{"formula": "VAu", "sg": "P4/nmm", "case": "neutral Au vacancy, 32-atom cell, V-rich", "xc": "HSE", "remark": "doubtful: it includes the strain energy of another functional's geometry", "formation energy [eV]": 1.52}
{"formula": "hexagonal YInO3", "sg": "P6_3cm, #185", "case": "substitutional Ti on the In site, 1 in 6", "xc": "MACE-MPA-0 (machine-learned potential)", "substitution energy [eV]": -4.14}
{"formula": "Mg8LaZn4", "sg": "I4/mmm", "case": "neutral H interstitial, 52-atom cell, from the pure elements", "xc": "HSE", "remark": "doubtful: it includes the strain energy of another functional's geometry", "formation energy [eV]": -0.22}
{"formula": "BaFeN3", "sg": "P-1, #2", "xc": "HSE", "largest spin moment on one atom [μB]": 0.731}
{"formula": "ZrWGe", "sg": "Pnma, #62", "xc": "GGA-PBEsol", "bulk modulus [GPa]": 192}
{"formula": "Ba2ZnSn(010)", "sg": "P2_1/m, #11", "case": "12.0 Å film", "xc": "HSE", "ionization potential [eV]": 2.69}
{"formula": "Sr2Pd2Ag", "sg": "P4/mbm", "xc": "GGA-PBEsol", "remark": "doubtful", "density of states within about 0.2 eV of the Fermi level [states/eV per atom]": 0.491}
{"formula": "La3Te2S(11-20)", "sg": "P-3m1, #164", "case": "8.6 Å film", "xc": "r²SCAN+SOC", "density of states within about 0.2 eV of the Fermi level [states/eV per atom]": 0.668}
{"formula": "Nb2MoN3", "sg": "P-6m2", "case": "neutral Mo-on-Nb antisite (site 2 of 3), 48-atom cell, from the pure elements", "xc": "r²SCAN", "formation energy [eV]": 2.02}
{"formula": "Ca3Ga2Ge2", "sg": "Immm, #71", "xc": "HSEsol", "density of states within about 0.4 eV of the Fermi level [states/eV per atom]": 0.219}
{"formula": "ordered MoSi0.5Ge1.5", "sg": "Cm, #8", "xc": "MACE-MPA-0 (machine-learned potential)", "shear modulus (Hill average) [GPa]": 132.6, "Young's modulus (Hill average) [GPa]": 314.0, "Poisson's ratio (Hill average)": 0.184, "longitudinal speed of sound in a polycrystal [km/s]": 6.528, "transverse speed of sound in a polycrystal [km/s]": 4.063, "elastic Debye temperature [K]": 539.5}
{"formula": "TlCoF6", "sg": "R-3, #148", "case": "substitutional Ge on the Tl site, 1 in 4", "xc": "r²SCAN", "remark": "doubtful: the run may have ended in a false, metastable or unconverged electronic or spin state", "density of states within about 0.4 eV of the Fermi level [states/eV per atom]": 0.218, "spin polarisation near the Fermi level [%]": -99.96, "largest spin moment on one atom [μB]": 3.086}
{"formula": "Hf3TaN4", "sg": "Pmm2, #25", "case": "neutral C interstitial, 32-atom cell, from the pure elements", "xc": "r²SCAN+D3(BJ)", "formation energy [eV]": 4.08}
{"formula": "V(001)", "sg": "Pm-3n, #223", "case": "11.2 Å film", "lab value": "V (Im-3m): work function = 4.12 eV (thermionic)", "xc": "r²SCAN", "work function [eV]": 4.31}
{"formula": "Sc3CoCu2", "sg": "P4/mmm, #123", "xc": "GGA-PBEsol", "density of states within about 0.4 eV of the Fermi level [states/eV per atom]": 0.758, "spin polarisation near the Fermi level [%]": -0.34, "largest spin moment on one atom [μB]": 0.479}
{"formula": "MgBeSi2P4", "sg": "I-4, #82", "xc": "HSE", "calculated band gap [eV]": 1.98}
{"formula": "TeAsCl", "case": "nanosheet", "xc": "SCAN+rVV10", "remark": "doubtful", "electron affinity [eV]": 5.20}
{"formula": "MgSc2SnO6(10-10)", "sg": "P-3m1, #164", "case": "11.6 Å film", "xc": "BLYP", "calculated band gap [eV]": 1.46}
{"formula": "Ru3CuAl6", "sg": "Amm2, #38", "xc": "r²SCAN+D3(BJ)-ATM", "density of states within about 0.2 eV of the Fermi level [states/eV per atom]": 0.328}
{"formula": "Nb4Ru5Co", "sg": "C2/m, #12", "xc": "HSE", "remark": "doubtful: it includes the strain energy of another functional's geometry", "formation energy [eV per atom]": -0.30}
{"formula": "FeIr5(010)", "sg": "Cm, #8", "case": "6.8 Å film", "xc": "HSE12s", "remark": "doubtful", "work function [eV]": 4.58}
{"formula": "LaRh2Zn5", "sg": "Immm", "case": "In substituting for Zn (9-fold site), 1 in 20", "xc": "WC", "remark": "doubtful: it includes the strain energy of another functional's geometry", "substitution energy [eV]": 0.01}
{"formula": "Ru2CoCu(11-20)", "sg": "P-6m2, #187", "case": "5.2 Å film", "xc": "HSEsol", "calculated band gap [eV]": 0.00}
{"formula": "Mg2Ge(10-10)", "sg": "P-62m, #189", "case": "12.3 Å film", "xc": "GGA-PBEsol", "density of states within about 0.2 eV of the Fermi level [states/eV per atom]": 0.278}